| compound | symmetry | case | theory | energy relative to the unstrained cell [meV/atom] | uniaxial stress, positive in tension [GPa] |
|---|---|---|---|---|---|
| ScO2 | P-1 | uniaxial strain ∥ [001]: +2% | MACE-MPA-0 (machine-learned potential) | 1.171 | 1.670 |